Calculated properties

hexagonal NbSi₂ in P6₂22, No. 180, Al impurity, rich limits from the elemental reference phases or the onset of spontaneous vacancy formation, neglecting secondary compound phases | PBEsol on r²SCAN geometries (remark: the same calculation in r2SCAN missed its lab check) | Q (V_Si mechanism, equilibrium, Nb-rich, from the most stable site) 2.60 eV | equilibrium activation energy for diffusion by the Si vacancy mechanism, relative to its most stable site (Si-rich limit) 3.59 eV
tetragonal MoSi₂ in I4/mmm, No. 139, Sb impurity, rich limits from the elemental reference phases or the onset of spontaneous vacancy formation, neglecting secondary compound phases | r2SCAN (remark: this method missed its lab check; may not be converged with the cell's size; this route is in doubt) | Q (V_Si mechanism, equilibrium, Mo-rich, from the most stable site) 1.65 eV | equilibrium activation energy for diffusion by the Si vacancy mechanism, relative to its most stable site (Si-rich limit) 2.35 eV